First-principles data

O vacancy near the SiO2/Si(001) interface (model 2), 1.4 Å into the amorphous SiO2 from interface 1 / HSE06 (remark: one site in one model; shallow levels aren't counted) / thermodynamically stable charge state across the entire band gap of Si 0.00 e
substitutional As at the Si dangling-bond position (2 Si + 1 O back bonds) near HfSiO4/Si(001), 0.6 Å into the Si from interface 2, the lower (001) face of Si against HfSiO4 / HISS (remark: one site in one model; shallow levels aren't counted) / thermodynamically stable charge state across the entire band gap of Si 0.00 e